Calculated properties

Task: estimate the r²SCAN result for Sr₃BN₃ (P4/mmm) (temperature: 300).
Answer: largest principal value of the r2SCAN BTE lattice thermal conductivity tensor at 300 K 5.53 W/(m K), direction-averaged phonon thermal conductivity of the isotopically pure crystal at 300 K from the Boltzmann transport equation with r2SCAN 4.81 W/(m K), relative weight of four-phonon processes in the scattering of heat-conducting phonons at 300 K (r2SCAN Boltzmann transport) 13.9 %, cutoff MFP giving half of the total lattice thermal conductivity at 300 K by the BTE with the r2SCAN meta-GGA 16.0 nm, lattice thermal conductivity along the a axis at 300 K from the Boltzmann transport equation with r2SCAN 5.53 W/(m K) and r2SCAN lattice thermal conductivity κL in the b direction at 300 K from the phonon Boltzmann equation 5.53 W/(m K)

Task: estimate the Boltzmann equation in PET-MAD, on a structure that the potential relaxed and DFT didn't result for LiSiS (P3̄m1) (temperature: 300).
Answer: directionally averaged lattice contribution to the thermal conductivity at 300 K (MLFF + BTE) 12.02 W/(m K), lattice thermal conductivity along the most conductive direction at 300 K from the Boltzmann transport equation with a machine-learned potential 15.72 W/(m K), Boltzmann-transport lattice thermal conductivity κl along the poorest-conducting direction at 300 K from a machine-learned force field 4.64 W/(m K), κph anisotropy ratio (max/min, 300 K, MLFF + BTE) 3.39, κL,avg (300 K, isotopically pure, BTE, MLIP) 12.24 W/(m K) and average phonon linewidth-to-frequency ratio at 300 K from the Boltzmann transport equation with a machine-learned interatomic potential 1.71 %

Q: What does r²SCAN give for the (301) surface of CaIn4Pb4 (I4/mmm)?
A: The WF is 3.77 eV.

Q: What does HSE06 give for AlCuTeS (Cc)?
A: The theoretical VBM–CBM gap is 2.49 eV.

Task: estimate the Boltzmann equation in r2SCAN+U result for Al₂MnMgO₆ (R3) (temperature: 300) (remark: without scattering by spins).
Answer: average lattice thermal conductivity at 300 K (r2SCAN+U) 23.6 W/(m K), minimum over directions of the lattice thermal conductivity κl at 300 K from Boltzmann transport using r2SCAN with a Hubbard U correction 22.19 W/(m K) and lattice thermal conductivity anisotropy κ_max/κ_min at 300 K (r2SCAN+U, BTE) 1.19

Task: estimate the r²SCAN result for AgHfMgB₃ (R3̄m).
Answer: phonon-limited resistivity at 300 K along the most conductive direction (r2SCAN) 8.31 μΩ-cm

Q: What does Boltzmann equation in r2SCAN give for Ga₄Ge₃O₁₂ (C2/m) (temperature: 300)?
A: The Tr(κL)/3 at 300 K from DFT (r2SCAN) and the Boltzmann transport equation is 16.11 W/(m K), the smallest principal value of the lattice thermal conductivity tensor at 300 K calculated with the r²SCAN functional is 9.90 W/(m K), the κL,max/κL,min at 300 K (r2SCAN, BTE) is 2.60, the mean relative phonon linewidth at 300 K (BTE, r2SCAN) is 1.20 % and the fractional contribution of intermode tunnelling to κph at T = 300 K from the phonon Boltzmann equation in r2SCAN is 3.08 %.

Task: estimate the r²SCAN result for the (001) surface of Cr3BeSiB4 (Imm2).
Answer: γ_surf 2.30 J/m2

Task: estimate the r²SCAN result for WMgNa₄O₆ (C2).
Answer: mean atomic volume 11.2 Å3/atom

Q: What does r2SCAN+rVV10 give for the (112) surface of LiAgHg2CdTe4 (P-42m)?
A: The γ_surf is 0.36 J/m2.

Task: estimate the r2SCAN+rVV10 result for Be₃MgTe₄ (Pm).
Answer: crystal density 4.68 g cm⁻³, energy above the lowest-energy combination of other phases 37 meV/atom and cohesive energy 3.49 eV/atom

Task: estimate the r2SCAN, from the Fermi surface result for HfLiS₂ (P6₃/mmc).
Answer: mean plasma energy ħω_p from r²SCAN 2.93 eV

Task: estimate the r2SCAN+rVV10 result for Al2HfTe4 (P63/mmc).
Answer: magnetic moment 0.00 Bohr magnetons per atom

Task: estimate the evGW0 result for TaTiSrKO₆ (Cm).
Answer: theoretical VBM–CBM gap 3.63 eV

Q: What does HSE06 give for HgTiO3 (R-3c)?
A: The assured m*_DOS,h (HSE06) is 2.84 m_e.

Q: What does r²SCAN give for the (0001) surface of ScTaB4 (P6/mmm)?
A: The γ_surf is 3.37 J/m2.